First-principles data

With B2GP-PLYP-D3(BJ)//ωB97X-D3(BJ), we obtain for the gas-phase dissociative electron attachment e⁻ + NiCl2(thf) → NiCl(thf) + Cl⁻ (thf: tetrahydrofuran) (remark: not checked against measurements) a thermochemical onset at 0 K of -0.67 eV. With PBE0-D3(BJ)//ωB97X-D3(BJ), we obtain for the gas-phase dissociative ionization e⁻ + InCl3(OH2) → InCl2(OH2)⁺ + Cl + 2 e⁻ (remark: not checked against measurements) a thermochemical onset at 0 K of 11.05 eV. Calculations on the process SiFCl3(g) + e⁻ → SiCl3(g) + F⁺(g) + 2e⁻ with r²SCAN-D4//ωB97X-D3(BJ) (remark: not checked against measurements) yield a thermochemical onset at 0 K of 23.95 eV. Calculations on the gas-phase dissociative electron attachment e⁻ + CoCp(PH3) → CoCp⁻ + PH3 with r²SCAN-D4//ωB97X-D3(BJ) (remark: not checked against measurements; a structure keeps a stray imaginary mode) yield a thermochemical onset at 0 K of 0.90 eV. Calculations on the gas-phase reaction e + MoCl5(NCO) → NCO⁺ + MoCl5 + 2e with B2GP-PLYP-D3(BJ)//ωB97X-D3(BJ) (remark: not checked against measurements) yield a thermochemical onset at 0 K of 13.83 eV. Calculations on the gas-phase dissociative ionization e⁻ + Rh(EtCp)(C2H4)2 → Rh(C2H4)2 + EtCp⁺ + 2 e⁻ with B2GP-PLYP-D3(BJ)//ωB97X-D3(BJ) (remark: not checked against measurements; a ground state's spin is unsure) yield a thermochemical onset at 0 K of 11.67 eV. With r²SCAN-D4//ωB97X-D3(BJ), we obtain for the gas-phase dissociative electron attachment e⁻ + HfCl2I → HfCl2⁻ + I (remark: not checked against measurements; includes a large, rough spin-orbit shift) a thermochemical onset at 0 K of 2.65 eV. With ωB97M-V//ωB97X-D3(BJ), we obtain for the gas-phase dissociative ionization e⁻ + SiH(NsBu2) → Si(NsBu2)⁺ + H + 2 e⁻ (remark: not checked against measurements) a thermochemical onset at 0 K of 8.88 eV. With r²SCAN-D4//ωB97X-D3(BJ), we obtain for the gas-phase ion-pair process e⁻ + RuF2(OH) → RuF2⁺ + OH⁻ + e⁻ (remark: not checked against measurements) a thermochemical onset at 0 K of 11.27 eV. Calculations on O-atom loss on electron ionization of gaseous MoOClI (products: MoClI⁺ + O + 2 e⁻) with CCSD(T)//ωB97X-D3(BJ) (remark: not checked against measurements; some of this molecule's thresholds have a large triples correction) yield a thermochemical onset at 0 K of 15.08 eV. With B2GP-PLYP-D3(BJ)//ωB97X-D3(BJ), we obtain for the gas-phase ion-pair process e⁻ + AlF2(NH2) → AlF2⁺ + NH2⁻ + e⁻ (remark: not checked against measurements) a thermochemical onset at 0 K of 12.59 eV. Calculations on Br-atom loss on electron ionization of gaseous CF3Br (products: CF3⁺ + Br + 2 e⁻) with ωB97M-V//ωB97X-D3(BJ) yield a thermochemical onset at 0 K of 11.89 eV. Calculations on the gas-phase dissociative ionization e⁻ + PtCl2(CO) → PtCl2 + CO⁺ + 2 e⁻ with ωB97M-V//ωB97X-D3(BJ) (remark: not checked against measurements) yield a thermochemical onset at 0 K of 15.71 eV. With r²SCAN-D4//ωB97X-D3(BJ), we obtain for the gas-phase dissociative electron attachment e⁻ + CuCl(NMe3) → CuCl⁻ + NMe3 (remark: not checked against measurements) a thermochemical onset at 0 K of 0.53 eV. With r²SCAN-D4//ωB97X-D3(BJ), we obtain for the gas-phase dissociative ionization e⁻ + AsH(iPr) → AsH⁺ + iPr + 2 e⁻ (remark: not checked against measurements) a thermochemical onset at 0 K of 11.91 eV. Calculations on the dissociative attachment process e + CF3SH → H⁻ + CF3S in the gas phase (parent molecule: trifluoromethanethiol) with B2GP-PLYP-D3(BJ)//ωB97X-D3(BJ) (remark: not checked against measurements) yield a thermochemical onset at 0 K of 3.23 eV. Calculations on the gas-phase dissociative ionization e⁻ + HMe-amd → CH3NCCH3⁺ + NHMe + 2 e⁻ (parent molecule: N,N'-dimethylacetamidine) with PBE0-D3(BJ)//ωB97X-D3(BJ) yield a thermochemical onset at 0 K of 9.49 eV. Calculations on the gas-phase dissociative ionization e⁻ + ReO3Me → ReO2Me⁺ + O + 2 e⁻ with r²SCAN-D4//ωB97X-D3(BJ) (remark: not checked against measurements) yield a thermochemical onset at 0 K of 15.63 eV. With ωB97M-V//ωB97X-D3(BJ), we obtain for neutral THF loss from gaseous SnCl4(thf) upon electron attachment to give SnCl4⁻ (thf: tetrahydrofuran) (remark: not checked against measurements) a thermochemical onset at 0 K of -1.85 eV. With B2GP-PLYP-D3(BJ)//ωB97X-D3(BJ), we obtain for the gas-phase dissociative electron attachment e⁻ + allyl → CH2CHCH⁻ + H (parent molecule: allyl radical) (remark: not checked against measurements) a thermochemical onset at 0 K of 3.83 eV. With r²SCAN-D4//ωB97X-D3(BJ), we obtain for the gas-phase dissociative ionization e⁻ + ZnH(SH) → ZnH⁺ + SH + 2 e⁻ (remark: not checked against measurements) a thermochemical onset at 0 K of 11.71 eV. Calculations on the formation of the GeCl2⁺/F⁻ ion pair in electron collisions with free GeFCl2 molecules with ωB97M-V//ωB97X-D3(BJ) (remark: not checked against measurements) yield a thermochemical onset at 0 K of 9.90 eV. Calculations on the gas-phase ion-pair formation e⁻ + CoCl2 → CoCl⁺ + Cl⁻ + e⁻ with ωB97M-V//ωB97X-D3(BJ) (remark: not checked against measurements) yield a thermochemical onset at 0 K of 9.32 eV. With B2GP-PLYP-D3(BJ)//ωB97X-D3(BJ), we obtain for the gas-phase dissociative electron attachment e⁻ + SiMe2I2 → SiMeI2⁻ + CH3 (remark: not checked against measurements) a thermochemical onset at 0 K of 1.16 eV. With ωB97M-V//ωB97X-D3(BJ), we obtain for the gas-phase ion-pair formation e⁻ + AlCl(OSiH3) → Al(OSiH3)⁺ + Cl⁻ + e⁻ (remark: not checked against measurements) a thermochemical onset at 0 K of 8.22 eV. With CCSD(T)//ωB97X-D3(BJ), we obtain for the process BH2(SiH3)(g) + e⁻ → BH(SiH3)(g) + H⁺(g) + 2e⁻ (remark: not checked against measurements) a thermochemical onset at 0 K of 17.89 eV. With r²SCAN-D4//ωB97X-D3(BJ), we obtain for the gas-phase dissociative ionization e⁻ + SiH2(SMe2) → SiH2 + Me2S⁺ + 2 e⁻ (remark: not checked against measurements) a thermochemical onset at 0 K of 9.73 eV. Calculations on the production of OH⁻ plus WO by dissociative attachment of a free electron to vapor-phase WO(OH) with PBE0-D3(BJ)//ωB97X-D3(BJ) (remark: not checked against measurements; a ground state's spin is unsure) yield a thermochemical onset at 0 K of 3.41 eV. Calculations on the dissociative attachment process e + GeBr2 → Br⁻ + GeBr in the gas phase with B2GP-PLYP-D3(BJ)//ωB97X-D3(BJ) (remark: not checked against measurements) yield a thermochemical onset at 0 K of 0.20 eV. Calculations on the dissociative attachment process e + FeH2(CO) → H + FeH(CO)⁻ in the gas phase with PBE0-D3(BJ)//ωB97X-D3(BJ) (remark: not checked against measurements; a ground state's spin is unsure) yield a thermochemical onset at 0 K of 0.88 eV. With CCSD(T)//ωB97X-D3(BJ), we obtain for F-atom loss on electron ionization of gaseous MoO2F (products: MoO2⁺ + F + 2 e⁻) (remark: not checked against measurements; some of this molecule's thresholds have a large triples correction) a thermochemical onset at 0 K of 14.37 eV. Calculations on the gas-phase dissociative electron attachment e⁻ + SiMe(OMe)3 → Si(OMe)3⁻ + CH3 with CCSD(T)//ωB97X-D3(BJ) (remark: not checked against measurements) yield a thermochemical onset at 0 K of 2.72 eV.